First-principles data

Rh₂TiSi (space group I4/mmm), neutral Rh on the Ti site, vs. pure elements, 32 atoms/cell / r2SCAN / defect formation energy 1.66 eV
Ti₂NbSi₂C₅ (space group P3m1), Ga substitutional on Si (site 1 of 2), 1-in-8 replacement / HSE06 / density of states within about 0.4 eV of the Fermi level 0.226 states/eV per atom
Sn₂ZrS₄Se₂ (space group C2/m), two-dimensional (2D) nanosheet, 2L / r2SCAN+D3(BJ) / hole mass (harmonic mean over directions) 0.485 m_e
B2 MnNi, Co substitutional on Mn, 1-in-16 replacement / PBEsol / density of states within about 0.4 eV of the Fermi level 0.877 states/eV per atom / spin polarisation near the Fermi level -40.54 % / net spin moment of the cell 66.63 μB / largest spin moment on one atom 3.423 μB
V₂Ti₃C₅ (space group C2/m) / HSE06 / calculated band gap 0.00 eV
GaAlSTe2 (space group Cc) / MS1 / mean electron mass 0.45 m_e
CrMo₂Nb₃C₅N (space group Cm) / PET-OMat-S (machine-learned potential) (remark: not the ground state) / transverse speed of sound in a polycrystal 4.376 km/s / elastic Debye temperature 655.0 K
Pd₄Mo (space group I4/m), neutral H at an interstitial site, Pd-rich case, periodic cell with 30 atoms / PET-OMAD-S (machine-learned potential) / defect formation energy 0.02 eV